First-principles data

1. bare w-ZnO(101̄0), surface Zn atom (bonded to 3 O, and to Cl of the adsorbate; 0.1 Å below the adsorbate-free surface's top heavy atom) beside the adsorbed product of the step Si2Cl6 → SiCl3* + SiCl3* (SiCl3 = trichlorosilyl), adsorption density 0.75 nm⁻²: r2SCAN ΔSCF on r2SCAN+rVV10 geometries (remark: its lab check passed, but had no case like this; the product may have lower forms) binding energy offset of the zinc 2p3/2 photoemission peak from the substrate's own peak 0.28 eV, Zn 2p3/2 core-level shift excluding final-state screening, relative to the same line of the substrate 0.25 eV, final-state relaxation term in BE(Zn 2p3/2) − BE(substrate Zn 2p3/2) 0.03 eV
2. bare zinc-blende ZnS(110), surface Zn atom (bonded to 3 S, and to Cl of the adsorbate; 0.3 Å below the adsorbate-free surface's top heavy atom) beside intact adsorbed HfCl4, adsorption density 0.82 nm⁻²: PBEsol ΔSCF on r2SCAN+rVV10 geometries (remark: its lab check passed, but had no case like this) binding energy offset of the zinc 2p3/2 photoemission peak from the substrate's own peak -0.10 eV